DFT results

[DFT (PBEsol)] Ba4F14Zn3 (P-62m, no. 189): E_form = -3.23 eV/atom
[SevenNet-l3i5+D3(BJ) (machine-learned potential)] Al2O11Si2Sn2 (P-1, no. 2): E_form = -2.31 eV/atom
[DFT (PBEsol)] BeCl4Cu2 (I-42m, no. 121): E_form = -0.88 eV/atom
[hybrid DFT (HSE06)] In8Pd3PtZr4 (I4/mmm, no. 139) (remark: doubtful: it includes the strain energy of another functional's geometry): E_form = -0.58 eV/atom
[r²SCAN+D3(BJ)] GaGeSbSe (P3m1, no. 156): E_form = -0.27 eV/atom
[MACE-MPA-0 (machine-learned potential)] Pt2Pd12CdAg (I4/mmm): E_form = -0.08 eV/atom
[DFT (PBEsol)] AsBa2HgSb (P2_1/m, no. 11): E_form = -0.87 eV/atom
[DFT (PBEsol)] Co5Ni4Ru (Pm, no. 6): E_form = 0.04 eV/atom
[PET-MAD-S 1.6 (machine-learned potential)] S2Sc5Se3SiY (Cm, no. 8): E_form = -1.83 eV/atom
[hybrid DFT (HSE06)] BaO2Sr (Cmmm, no. 65): E_form = -2.60 eV/atom
[DFT (r2SCAN)] CdGeSe4Tl2 (I-42m, no. 121): E_form = -0.54 eV/atom
[DFT (PBEsol)] Hf5Si3Zr (Amm2, no. 38): E_form = -0.74 eV/atom
[DFT (r2SCAN)] CsNbSe4Tl2 (I-42m, no. 121): E_form = -0.94 eV/atom
[hybrid DFT (HSE06)] O3ScY (R-3, no. 148): E_form = -3.69 eV/atom
[DFT (LDA)] Fe3Ga3HfIrRh2Ti2 (Cm, no. 8) (remark: doubtful: it includes the strain energy of another functional's geometry): E_form = -0.70 eV/atom
[r²SCAN+rVV10] KAuCdS2 (P2/c): E_form = -0.86 eV/atom
[DFT (r2SCAN)] Ag2Al2Y (P4/nmm, no. 129): E_form = -0.36 eV/atom
[r²SCAN+SOC] TaNbVW9 (Imm2): E_form = -0.07 eV/atom
[hybrid DFT (HSE06)] Au2Ba8P (C2/m, no. 12) (remark: doubtful: it includes the strain energy of another functional's geometry): E_form = -0.49 eV/atom
[MACE-MPA-0 (machine-learned potential)] S3SeSnV (Ima2, no. 46): E_form = -0.54 eV/atom
[WC] Ga3Mg3Ni2Pd (P-6, no. 174) (remark: doubtful: it includes the strain energy of another functional's geometry): E_form = -0.40 eV/atom
[DFT (PBEsol)] Ag2CaZn2 (I4/mmm, no. 139): E_form = -0.20 eV/atom
[AM05] Ag2RuSc3 (P4/mmm, no. 123) (remark: doubtful: it includes the strain energy of another functional's geometry): E_form = -0.42 eV/atom
[WC] HfRu2Si2 (I4/mmm, no. 139) (remark: doubtful: it includes the strain energy of another functional's geometry): E_form = -0.72 eV/atom